- orthorhombic AgIrW2 (space group #25): PET-OMat-S (machine-learned potential) formation energy 0.24 eV/atom
- trigonal Cd6S5Se (space group #156): r²SCAN (remark: doubtful: it includes the strain energy of another functional's geometry) formation energy -0.80 eV/atom